Calculated properties

## Nb1 Si8 Ti2 Zr1 (Cm)
AM05 results
remark: doubtful: it includes the strain energy of another functional's geometry
mixing energy relative to TiNbSi4 and TiZrSi4 in the Amm2 structure: 2.449 meV atom⁻¹